Computed values

Formula & Symmetry & Method & Birefringence & Refractive index (RI) \\
\hline
rubidium tetraselenotungstate & Pnma, No. 62 & r2SCAN, of the electrons alone, at long wavelengths & 0.103 & 2.162 \\
HgTaF6 & C2/m & HSE06, of the electrons alone, at long wavelengths & 0.150 & 1.441 \\
Pb2PoSe & Fd-3m, No. 227 & r2SCAN, of the electrons alone, at long wavelengths & 0.000 & 4.969 \\
HgSn2Br6 & C2/m, No. 12 & r2SCAN, of the electrons alone & 0.247 & 2.400 \\
SrZn2As2 & P-3m1, No. 164 & r2SCAN, of the electrons alone, at long wavelengths & 0.170 & 3.275 \\
Cs2NaGaAs2 & Ibam, No. 72 & r2SCAN, of the electrons alone, at long wavelengths & 0.448 & 2.573 \\
Hg(SCN)Cl & Pnma, No. 62 & r2SCAN, of the electrons alone & 0.426 & 1.978 \\
ZnSc2S4 & Fd-3m, No. 227 & r2SCAN, of the electrons alone, at long wavelengths & 0.000 & 2.615 \\